Calculated properties

α-cristobalite SiO2(101) with a trimethylsiloxy grafting density of 2.4 nm⁻² and 2.4 OH groups per nm², band of the bend of OH bonded to Si (mixed with the rock of CH3 bonded to Si; Si-O stretch of OH bonded to Si; 2 modes per cell), cell area 1.6 nm²
functional: GGA-PBEsol
remark: such values missed their lab check in r2SCAN+rVV10; one of several forms of this termination; less sure, as it couples to atoms that were held
harmonic wavenumber (intensity-weighted mean): 812 cm-1

hydroxylated wz-ZnO(0001) with 5.6 OH per nm² in bridging positions, gain peak (mostly the O-H stretch of OH bonded to three Zn) in the infrared difference spectrum (after less before, reacting groups only, field normal to the surface, 20 cm-1 line width) of the step O-H* + MoO2Cl2 → O-MoO2Cl* + HCl, cell area 1.1 nm²
functional: r2SCAN+rVV10
remark: not checked against measurements; the slab has an unscreened polarization field; the product may have lower forms
infrared intensity gained (per cell, as that of one line of the same height): 9.1 km/mol

interstitial O2 molecule in amorphous In-Ga-Zn oxide (In:Ga:Zn = 1:1:2)
functional: HSE
remark: a learned potential made the glass; not checked against measurements, and a related check on crystals missed
standard deviation over sites beside voids of the transition level (0/-2): 0.25 eV
standard deviation over sites beside voids of the transition level (0/-1): 0.23 eV
standard deviation over sites beside voids of the transition level (-1/-2): 0.39 eV

α-Al2O3 (space group R-3c), Ga atom occupying an Al lattice site paired with the O vacancy, net charge 0 e
functional: r²SCAN
remark: such values missed their lab check
initial-state O 1s binding-energy shift from the perfect crystal (mean over 2 atoms 2.4 Å from the defect's centre, the lower in value of 2 sorts there): -0.23 eV
initial-state O 1s binding-energy shift from the perfect crystal (mean over 2 atoms 2.4 Å from the defect's centre, the higher in value of 2 sorts there): 0.03 eV
initial-state O 1s binding-energy shift from the perfect crystal (one atom 2.7 Å from the defect's centre): 0.31 eV
initial-state O 1s binding-energy shift from the perfect crystal (mean over 2 atoms 2.8 Å from the defect's centre): 0.18 eV
initial-state O 1s binding-energy shift from the perfect crystal (one atom 3.0 Å from the defect's centre): 0.13 eV
initial-state O 1s binding-energy shift from the perfect crystal (one atom 3.1 Å from the defect's centre, the lower in value of 2 sorts there): 0.32 eV

wurtzite GaN with In on 33.3% of the cation sites, (0001) film at +3% biaxial strain, one quasi-random Ga32In16N48 cell, lowest unconstrained path found for polarization reversal in 48 formula units
functional: r2SCAN+rVV10
remark: not checked against measurements
switching barrier: 96.3 meV per formula unit

•N=Si2 center near the Si3N4 interface with polar GaN surfaces, 2.7 Å into the amorphous Si3N4 from interface 1, the Ga face, (0001), of GaN against Si3N4, total charge 0, reaction: N-H + H′2 → N-H′ + HH′
functional: HSE
remark: one path at one site in one model; the bonds that change differ from those named; an end point may not be fully relaxed; more than one step, with one saddle converged; not checked against measurements
reverse barrier: 1.30 eV

amorphous In-Ga-O with In:Ga = 2:1, O atom (bonded to 2 In and 1 Ga at 1.83 to 2.15 Å), non-defective cell, melt-quench realization 1
functional: LAK on r2SCAN geometries
remark: such values missed their lab check; a learned potential made the glass
quadrupole coupling C_Q of ¹⁷O: 4.87 MHz

splitting of CH3C(O)NC* into co-products CH3CO* and CN* on the (111) face of iridium
functional: harmonic transition-state theory on RPBE//rev-vdW-DF2
log10 of the forward rate constant in s⁻¹ (200 °C): -1.7
log10 of the forward rate constant in s⁻¹ (300 °C): 0.7
log10 of the forward rate constant in s⁻¹ (400 °C): 2.4
log10 of the backward rate constant in s⁻¹ (300 °C, per site at unit coverages): 2.9

4H-SiC (space group P63mc), Nb on C's site, 4H polytype, quasi-cubic (k) C site, charge +2, 1 unpaired electron, Nb relaxed off the site
functional: r²SCAN
distance from Nb to C (the nearest C among the neighbors of Nb and of its starting site): 2.30 Å
stretching force constant between Nb and C (the nearest C among the neighbors of Nb and of its starting site): 8.6 eV/Å²
distance from Nb to Si (the 2 nearest Si among the neighbors of Nb and of its starting site): 2.34 Å
stretching force constant between Nb and Si (the 2 nearest Si among the neighbors of Nb and of its starting site): 15.3 eV/Å²
distance from Nb to Si (the 3rd nearest Si among the neighbors of Nb and of its starting site): 2.35 Å
stretching force constant between Nb and Si (the 3rd nearest Si among the neighbors of Nb and of its starting site): 11.6 eV/Å²

face-centered cubic Al, Ag on a lattice site
functional: RPBE
remark: the same calculation in PBEsol missed its lab check
isotropic principal value of the elastic dipole (positive if it expands the crystal): 0.7 eV

amorphous In-Zn-O with In:Zn = 1:3, Zn atom (bonded to 4 O at 1.93 to 2.04 Å), non-defective cell, melt-quench realization 1
functional: HSE06 on r2SCAN geometries
remark: such values missed their lab check; a learned potential made the glass
quadrupole coupling C_Q of ⁶⁷Zn: 23.4 MHz

beta-Ga2O3 (space group C2/m), Sb on Ga's site, charge +2, on the Ga site with 6 O at 1.94 to 2.07 Å, atom: O with 2 Ga at 1.89 to 2.03 Å and 1 Sb at 1.97 Å, 2.0 Å from the defect
functional: r²SCAN
Bader charge of O (ground state): -1.28 e
change in the Bader charge of O (from the perfect crystal): 0.02 e